| Crystal | Symmetry | Theory | Result |
|---|---|---|---|
| Pr5GeSi2 | I4/mcm | DFT-r2SCAN | EFG tensor eigenvalue Vzz for Ge 0.94 ×10²¹ V/m²; EFG asymmetry parameter η at the Ge site 0.00; Ge NQCC (absolute value) 4.47 MHz; highest Ge NQR frequency 0.745 MHz; EFG tensor eigenvalue Vzz for Si 2.76 ×10²¹ V/m²; EFG asymmetry parameter η at the Si site 0.44 |
| CuInHfTe₂Se | Cmcm | r2SCAN+rVV10 | EFG tensor eigenvalue Vzz for Cu 1.71 ×10²¹ V/m²; EFG asymmetry parameter η at the Cu site 0.38; Cu NQCC (absolute value) 9.09 MHz; highest Cu NQR frequency 4.65 MHz; EFG tensor eigenvalue Vzz for In -2.45 ×10²¹ V/m²; EFG asymmetry parameter η at the In site 0.01 |
| Tl₃In₃SnBr₈ | R-3m | r2SCAN+rVV10 | EFG tensor eigenvalue Vzz for Sn 0.038 ×10²¹ V/m²; EFG asymmetry parameter η at the Sn site 0.00 |
| Ca2RhZn | P21/m | DFT-r2SCAN | EFG tensor eigenvalue Vzz for Rh 3.20 ×10²¹ V/m²; EFG asymmetry parameter η at the Rh site 0.71; EFG tensor eigenvalue Vzz for Zn 6.17 ×10²¹ V/m²; EFG asymmetry parameter η at the Zn site 0.87; Zn NQCC (absolute value) 18.2 MHz; highest Zn NQR frequency 4.92 MHz |
| CsYBe2Cl8 | R-3 | r2SCAN+rVV10 | EFG tensor eigenvalue Vzz for Be -0.38 ×10²¹ V/m²; EFG asymmetry parameter η at the Be site 0.00; Be NQCC (absolute value) 0.482 MHz; highest Be NQR frequency 0.241 MHz |
| Sr₂CuIn₈ | P4/mmm | DFT-r2SCAN | EFG tensor eigenvalue Vzz for Sr 1.06 ×10²¹ V/m²; EFG asymmetry parameter η at the Sr site 0.00; Sr NQCC (absolute value) 7.83 MHz; highest Sr NQR frequency 1.30 MHz; EFG tensor eigenvalue Vzz for Cu -0.68 ×10²¹ V/m²; EFG asymmetry parameter η at the Cu site 0.00 |
| K₃AcSb₂O₆ | P-3m1 | DFT-r2SCAN | EFG tensor eigenvalue Vzz for O 6.77 ×10²¹ V/m²; EFG asymmetry parameter η at the O site 0.18; O NQCC (absolute value) 4.19 MHz; highest O NQR frequency 1.25 MHz |
| Au₃Sn₂Sb₂ | C2/m | r2SCAN+rVV10 | EFG tensor eigenvalue Vzz for Sn 10.7 ×10²¹ V/m²; EFG asymmetry parameter η at the Sn site 0.09; EFG tensor eigenvalue Vzz for Sb -13.6 ×10²¹ V/m²; EFG asymmetry parameter η at the Sb site 0.83; Sb NQCC (absolute value) 178 MHz; highest Sb NQR frequency 48.5 MHz |
| K₂NbSi₆O₁₅ | P-1 | DFT-r2SCAN | EFG tensor eigenvalue Vzz for K 1.39 ×10²¹ V/m²; EFG asymmetry parameter η at the K site 0.34; K NQCC (absolute value) 2.03 MHz; highest K NQR frequency 1.03 MHz; EFG tensor eigenvalue Vzz for Nb 7.59 ×10²¹ V/m²; EFG asymmetry parameter η at the Nb site 0.41 |
| Mg3Ir3CuGa2 | P-62m | DFT-r2SCAN | EFG tensor eigenvalue Vzz for Mg 0.37 ×10²¹ V/m²; EFG asymmetry parameter η at the Mg site 0.84; Mg NQCC (absolute value) 1.76 MHz; highest Mg NQR frequency 0.477 MHz; EFG tensor eigenvalue Vzz for Cu 6.55 ×10²¹ V/m²; EFG asymmetry parameter η at the Cu site 0.00 |
| Cs₃Ca₂US₆ | C2/m | r2SCAN+rVV10 | EFG tensor eigenvalue Vzz for Ca 1.11 ×10²¹ V/m²; EFG asymmetry parameter η at the Ca site 0.21; Ca NQCC (absolute value) 1.10 MHz; highest Ca NQR frequency 0.234 MHz |
| AuAlTe₂ | P-1 | r2SCAN+rVV10 | EFG tensor eigenvalue Vzz for Al 0.55 ×10²¹ V/m²; EFG asymmetry parameter η at the Al site 0.78; Al NQCC (absolute value) 1.95 MHz; highest Al NQR frequency 0.536 MHz |